Compound	Case	Method	Remark	Electron affinity (EA) based on the bulk conduction band edge, on the face with positive polarisation charge [eV]	Electron affinity (EA) based on the bulk conduction band edge, on the face with negative polarisation charge [eV]
a free-standing (011) film of 8 cation layers cut from polar orthorhombic (Pca21) Hf0.5Zr0.5O2	polar axis c, Hf and Zr in alternate planes, with 1 × (F⁻ added on the positive face and O replaced by F on the negative face) per 37 Å² cell	r²SCAN+rVV10	not checked against measurements; the k-mesh can miss a band edge	4.05	2.01